Mg in hcp Ru at the symmetric tilt grain boundary with boundary plane (10-12) and rotation axis [1-210], solute coverage of one atom per 0.69 nm² / PBEsol (remark: only its sign in r2SCAN was checked against measurements) / free-surface minus interface segregation energy per solute atom (Rice-Wang, negative = embrittling), with the most stable site on either fracture surface -1.95 eV
Cl replacing Si at the (211) twin in C11b-structured WSi2, solute coverage of one atom per 0.85 nm² / RPBE (remark: not checked against measurements) / free-surface minus interface segregation energy per solute atom (Rice-Wang, negative = embrittling), with the solute at its as-cleaved surface site -2.64 eV
interstitial O segregated to the NiAl(110)/3C-SiC(111) interface with Si termination of the SiC, area per solute 1.16 nm², supercell with 10:14 surface cells, rotation angle 10.9°, in-plane strains in SiC of 1.4% and -0.6% / r2SCAN (remark: this method missed its lab check; an idealized interface, with no sites tried inside the SiC) / Rice-Wang embrittlement energy per solute atom, signed negative for embrittlers and positive for cohesion enhancers, solute ending up on the NiAl fracture surface 0.75 eV / ΔW_sep/A, solute on the NiAl fracture surface 0.10 J/m2
F at the Mo(110)/TiN(001) coincidence interface, area per solute 0.84 nm², supercell with 12:10 surface cells, rotation angle 26.2°, in-plane strains in TiN of -1.9% and -4.1% / PBEsol (remark: the same calculation in r2SCAN missed its lab check; an idealized interface, with no sites tried inside the TiN; the fracture surfaces are metastable) / Rice-Wang embrittlement energy per solute atom, signed negative for embrittlers and positive for cohesion enhancers, solute ending up on the TiN fracture surface -2.35 eV